Simulation summary

HSE06 hybrid DFT gives a neutral Se_Te center in TaWSe3Te (space group Imm2, no. 44) (24-atom cell) an average DOS within approximately ±0.4 eV of the Fermi level of 0.324 states/eV per atom.
r2SCAN meta-GGA predicts that a neutral V_Ag center in Mg5Ag2Zn (space group Pbam, no. 55) (32-atom cell) has an average DOS within approximately ±0.4 eV of the Fermi level of 0.283 states/eV per atom.
HSE06 hybrid DFT predicts that a neutral Ca vacancy in Ca2Cu3Ge (space group P63/mmc) (36-atom cell) has an average DOS within approximately ±0.4 eV of the Fermi level of 0.292 states/eV per atom.
r2SCAN meta-GGA gives a neutral Ca vacancy in CaCuAs (space group P-6m2) (24-atom cell) an average DOS within approximately ±0.4 eV of the Fermi level of 0.252 states/eV per atom.
OFR2 predicts that PtNi7Ge8 (space group Cm, no. 8) has an average DOS within approximately ±0.4 eV of the Fermi level of 0.329 states/eV per atom.
v2-sregTM gives In substituting for Rh (site 1 of 2) in NbRh (space group Pmma) (1 in 12) an average DOS within approximately ±0.4 eV of the Fermi level of 0.856 states/eV per atom.
DFT (PBEsol) gives a Cd_In center in Ca3Pt8In (space group R3m, no. 160) (1 in 4) an average DOS within approximately ±0.4 eV of the Fermi level of 0.483 states/eV per atom.
SOGGA gives Ba4Sr4Ca5 (space group I4/m, no. 87) an average DOS within approximately ±0.4 eV of the Fermi level of 1.573 states/eV per atom.
r2SCAN meta-GGA predicts that a neutral Ge-on-Au antisite (next to 1 Au and 2 Ge) in Ba2Au3Ge (space group Pmm2) (24-atom cell) has an average DOS within approximately ±0.4 eV of the Fermi level of 0.485 states/eV per atom.
vdW-DF3-opt1 predicts that an In_Bi center (11-fold site) in a sheet of CuBi (1 in 16) has an average DOS within approximately ±0.4 eV of the Fermi level of 0.340 states/eV per atom.
r2SCAN meta-GGA predicts that a Zn_Ga center (site 2 of 3) in Y2RuNi3Ga4 (space group P-4m2, no. 115) (1 in 16) has an average DOS within approximately ±0.4 eV of the Fermi level of 0.552 states/eV per atom.
r2SCAN meta-GGA predicts that a W_Pt center in A15 Nb3Pt (1 in 8) has an average DOS within approximately ±0.4 eV of the Fermi level of 0.931 states/eV per atom.
r2SCAN meta-GGA gives a Fe_Rh center in LaRh2Zn3 (space group P6/mmm, no. 191) (1 in 12) an average DOS within approximately ±0.4 eV of the Fermi level of 0.514 states/eV per atom, a spin polarisation near the Fermi level of -3.98 %, a net spin magnetization integrated over the cell of 3.429 μ_B and a largest atomic spin magnetic moment of 3.053 μ_B.
MVS predicts that a Ga_Zn center (site 3 of 3) in Zn12In (space group I4/mmm, no. 139) (4.17% Ga) has an average DOS within approximately ±0.4 eV of the Fermi level of 0.288 states/eV per atom.
OFR2 predicts that BaBi4O6Br2 (space group I4/mmm, no. 139) (remark: doubtful) has an average DOS within approximately ±0.4 eV of the Fermi level of 0.173 states/eV per atom.
DFT (PBEsol) gives Pd8Zn2As (space group Immm) an average DOS within approximately ±0.4 eV of the Fermi level of 0.479 states/eV per atom.